Relaxed structures from a DFT study of a free-standing (211) film of 5 cation layers cut from antipolar orthorhombic (Pbca) HfO2; indexed on a 10.0 × 5.2 × 5.0 Å cell, bare

They can include metastable forms, forms that only their symmetry keeps from distorting, and reference structures, such as a clean host or a free molecule. Many lattices were held, and may come from another functional. Learned potentials proposed many of the starting structures, and made any amorphous part.

A film (40 Hf and 80 O atoms), relaxed in r2SCAN+rVV10:
120
Lattice="7.2538 0 0 0.2457 12.3323 0 0 0 28.6" pbc="T T F"
O 2.791 9.327 6.988
O 2.009 2.204 7.06
O 0.46 12.214 7.19
O 4.114 12.001 7.386
O 4.616 3.438 7.502
O 3.228 6.351 7.632
O 6.8 6.172 7.832
Hf 2.158 11.009 7.751
O 0.328 9.858 7.934
Hf 3.683 1.703 7.994
Hf 6.035 11.283 8.043
Hf 0.499 1.678 8.235
O 5.166 9.367 8.203
Hf 4.851 5.206 8.334
O 5.68 1.075 8.612
Hf 1.484 5.503 8.604
Hf 6.751 8.129 8.613
Hf 3.385 8.298 8.554
O 0.627 3.66 8.879
O 2.002 0.57 9.018
O 1.474 7.54 9.15
O 5.047 7.14 9.484
O 2.718 10.141 9.463
O 3.14 4.824 9.599
O 5.568 4.361 10.032
O 6.366 11.341 10.023
O 3.773 2.091 10.099
O 0.169 1.674 10.447
O 0.725 5.621 10.544
O 6.897 8.604 10.608
Hf 5.437 0.889 10.768
O 3.213 8.188 10.949
Hf 7.25 3.744 10.954
Hf 2.112 1.04 11.093
O 3.992 12.08 11.076
Hf 3.918 3.938 11.249
Hf 1.288 7.416 11.368
Hf 3.125 10.274 11.499
O 1.49 11.572 11.508
O 1.951 3.164 11.633
Hf 5.131 7.574 11.57
Hf 7.031 10.46 11.776
O 5.548 2.711 11.941
O 4.446 5.733 12.048
O 5.087 9.656 12.128
O 1.434 9.251 12.466
O 6.328 12.285 12.487
O 6.819 7.128 12.647
O 1.954 6.329 12.929
O 2.528 1.194 13.093
O 0.092 4.229 13.104
O 3.734 3.801 13.47
O 4.257 7.769 13.574
O 3.273 10.737 13.627
Hf 1.772 3.025 13.816
O 6.858 10.306 13.947
Hf 3.617 5.894 14.014
O 0.072 1.89 14.066
Hf 5.698 3.184 14.075
Hf 0.279 6.073 14.232
Hf 4.894 9.532 14.368
Hf 6.484 0.089 14.525
O 4.855 1.383 14.534
Hf 1.557 9.711 14.586
O 5.57 5.299 14.654
Hf 3.155 0.247 14.784
O 1.901 4.868 14.974
O 0.917 7.836 15.026
O 1.44 11.804 15.13
O 2.399 2.078 15.507
O 5.081 11.376 15.496
O 3.22 9.277 15.671
O 5.609 8.477 15.952
O 6.1 3.32 16.113
O 3.739 6.354 16.135
O 7.341 5.949 16.473
O 0.727 9.873 16.552
O 6.634 0.562 16.659
Hf 5.397 5.145 16.824
O 2.977 0.108 16.967
Hf 7.297 8.031 17.03
O 3.684 4.033 17.092
Hf 2.049 5.33 17.102
Hf 3.886 8.189 17.233
Hf 1.256 11.667 17.352
Hf 2.816 2.232 17.508
O 1.182 3.525 17.525
Hf 5.177 11.861 17.647
O 1.961 7.417 17.651
Hf 6.745 2.384 17.832
O 5.531 7.002 17.992
O 4.451 9.984 18.057
O 4.759 1.599 18.154
O 1.155 1.181 18.502
O 6.06 4.264 18.577
O 6.86 11.246 18.569
O 2.035 10.78 19.001
O 2.456 5.464 19.137
O 7.381 8.466 19.116
O 3.7 8.065 19.45
O 2.927 2.703 19.582
O 4.546 11.945 19.721
O 6.502 2.198 19.988
Hf 1.789 7.307 20.046
Hf 5.677 7.476 19.987
Hf 3.691 10.102 19.997
Hf 0.324 10.4 20.266
Hf 4.43 1.595 20.365
O 7.262 6.238 20.395
Hf 1.245 1.571 20.607
Hf 6.393 4.323 20.557
O 4.846 5.749 20.668
Hf 3.015 4.597 20.849
O 5.628 9.433 20.769
O 1.947 9.254 20.968
O 0.559 12.167 21.097
O 1.06 3.605 21.215
O 4.714 3.392 21.409
O 2.92 1.071 21.541
O 2.382 6.278 21.612
